When an O atom (bonded to 1 In and 2 Ga; 3.91 Å from the defect) at interstitial H (charge -1; as H on metal; nearest metals Ga at 1.7 Å, In at 2.0 Å, In at 2.7 Å, Ga at 3.1 Å and Ga at 3.1 Å) in a-InGaZnO₄ (cooling rate 270 K/ps) is calculated with r2SCAN (remark: not checked against measurements; a learned potential made the glass; usually not the lowest form at this charge; without the cell's charged background, about 0.2 eV higher per unit of positive charge; with the core hole its sign may differ), the initial-state O 1s binding-energy shift (relative to its element's mean in the defect-free film) is 0.10 eV and the initial-state O 1s binding-energy shift (relative to the same atom without the defect) is -0.03 eV.